Calculated properties

HSE run on Cs2PbO2 in P-1 finished: theoretical min. direct gap = 2.70 eV
HSE run on perovskite YMO finished: theoretical band gap = 2.72 eV [experimental value: YMnO3 (hexagonal, P63cm): optical gap 1.28 eV (single crystal, 298 K, absorption edge)]
GLLB-SC run on defect chalcopyrite zinc thiogallate finished: theoretical ΔE_g (smallest vertical gap minus band gap, GLLB-SC) = 0.00 eV
r²SCAN run on YSc2S4 in Cmmm, (201) surface finished: E_surf = 0.53 J/m²
r²SCAN run on monoclinic AuIn3Sr2 in Cm, No. 8 finished: spin polarization P of the electric current (P < 0 for minority spin) = 0.00 %, smallest unscreened plasma frequency for any polarisation direction = 2.91 eV, ω_p (maximum over directions) = 4.05 eV, ρ_0λ = 24.3 10⁻¹⁶ Ω m², ρλ along the best axis = 18.9 10⁻¹⁶ Ω m², ρλ figure of merit along the least favorable axis = 32.7 10⁻¹⁶ Ω m²
GGA-PBEsol run on AlTi2V2N3 in P63/mmc, wavelength: 633, thickness: 10 finished: minimum plasma energy over polarizations = 1.75 eV, intermediate principal plasma energy normalized to the largest = 1, power reflection coefficient at 633 nm = 58 %, plasmonic figure of merit −ε′/ε″ at 633 nm = 0.00, L* value = 83, CIELAB red–green component = -5
r²SCAN run on rhombohedral Mg2Ni3P in R-3m, No. 166 finished: lowest principal value of ρ_e-ph at 300 K from r2SCAN with any correction for spin-orbit interaction = 9.18 uOhm cm
r²SCAN run on trigonal Br6CaHf in P-31m, No. 162 finished: volume per atom = 36.9 Å³ per atom